Simulation summary

Formula	Space group	Case	Theory	Remark	Result	experimental value
GeSnC	Imma	-	DFT (r2SCAN)	-	volume 20.3 Å³ per atom	-
titanium silicide (Ti₅Si)	Cmmm	-	hybrid DFT (HSE06)	-	volume 16.1 Å³ per atom	-
Ga3Al2P4Sb	R3m	-2.25% biaxial strain in the (11-20) plane	hybrid DFT (HSE06)	-	calculated smallest direct gap 0.586 eV	-
C₆Br₆	P2₁/c	-	r2SCAN+D3(BJ)	-	volume 21.7 Å³ per atom	-
Ag₄Ni₅ intermetallic	I4/mmm	-	DFT-PBEsol	-	net moment 0.26 μB per atom	-
molybdenum zinc carbide (Mo₂Zn₂C)	P6₃/mmc	-	DFT (r2SCAN)	-	volume 14.5 Å³ per atom	-
Mo₄Au intermetallic	Fmmm	-	EAM (force field)	-	shear modulus (Hill average) 80.54 GPa; Young's modulus (Hill average) 214.7 GPa; Poisson's ratio (Hill average) 0.333; longitudinal speed of sound in a polycrystal 5.175 km/s; transverse speed of sound in a polycrystal 2.589 km/s; elastic Debye temperature 342.8 K	-
MgMn₄Se₂Te₃	I4̄m2	-	DFT-PBEsol	-	largest spin moment on one atom 4.285 μB	-
HfSiO4	F-43m	+2.4% uniaxial strain along [110]	DFT (r2SCAN)	-	energy relative to the unstrained cell 2.784 meV/atom; uniaxial stress, positive in tension 1.644 GPa	-
Fe₃Ir₂Ni₅ intermetallic	P3m1	-	MACE-MPA-0 (machine-learned potential)	-	bulk modulus 200 GPa	-
W	Fd3̄m	+0.75% biaxial strain in the (001) plane	WC	-	density of states within about 0.2 eV of the Fermi level 1.384 states/eV per atom	-
Ba₂PbTeO₆	C2/m	-	SevenNet-0 (machine-learned potential)	without LO-TO splitting	top optical phonon 608 cm⁻¹	-
COSe	R3m	+4.5% biaxial strain in the (10-10) plane, other dimensions held	DD-r2SCANH	-	calculated smallest direct gap 7.920 eV	-
Ir₂AgZn₅ intermetallic	I4/mmm	-	MS0	-	density of states within about 0.2 eV of the Fermi level 0.373 states/eV per atom	-
chalcopyrite MgSiP₂	-	-3% uniaxial strain along [110]	DFT-PBEsol	-	hole mass (harmonic mean over directions) 0.349 m_e; energy relative to the unstrained cell 4.420 meV/atom; uniaxial stress, positive in tension -2.291 GPa	-
Ni4Cd3Al	I4/mmm	-	DFT-PBEsol	-	energy of formation -0.11 eV per atom	-
Co₅Ag₃ intermetallic	Pmm2	-	PBEsol+DMFT	-	largest lasting moment of a d shell in the paramagnet 1.555 μB; largest instantaneous moment of a d shell 1.820 μB; mass enhancement of the quasiparticles 4.547	-
moganite (SiO2)	C2/c	+4.5% shear strain between [010] and [001]	DFT (r2SCAN)	-	calculated band gap 6.58 eV	unstrained SiO2 (phase not stated): band gap = 9.0 eV (indirect)
Cd2Pb2SeTe3	Fmm2	-	DFT-PBEsol	-	energy of formation -0.25 eV per atom	-
sodium nickel lead oxide (Na₂NiPbO₄)	P2/m	-	DFT-PBEsol	-	net moment 0.25 μB per atom	-
iron palladium platinum telluride (Fe₂PdPtTe₈)	C2/m	-	DFT (r2SCAN)	doubtful: the run may have ended in a false, metastable or unconverged electronic or spin state	density of states within about 0.4 eV of the Fermi level 0.538 states/eV per atom; spin polarisation near the Fermi level -28.08 %; largest spin moment on one atom 1.781 μB	-
YbCo₂Ga₂ intermetallic	I4/mmm	-2% biaxial strain in the (001) plane	DFT (r2SCAN)	-	volume 15.6 Å³ per atom	-
Tl₂H₄AsPO₈	C2	-	DFT-PBEsol	-	mean electron mass 2.14 electron masses	-
Al₃Te₂Se₂	C2/m	-	PET-OMat-S (machine-learned potential)	-	energy of formation -0.49 eV per atom	-